Calculated properties

With HISS, we obtain for Nb on Si's site in zinc-blende SiGe (space group F-43m) (an ordered alloy, net spin 1 μB at charge 0 and 2 μB at charge -1) (remark: from an extrapolated curve; such barriers missed their lab check, and real ones can be far lower) a ΔE_b for hole capture, q = -1 (classical, from potential energy curves along the configuration coordinate) of 2.46 eV.
Calculations on Pd on Si's site next to interstitial H in diamond cubic Si (space group Fd-3m) (net spin 0 μB at charge +1 and 1 μB at charge 0) with HISS (remark: from an extrapolated curve; such barriers missed their lab check, and real ones can be far lower) yield a classical barrier for electron capture at charge state +1 (configuration-coordinate diagram) of 1.97 eV.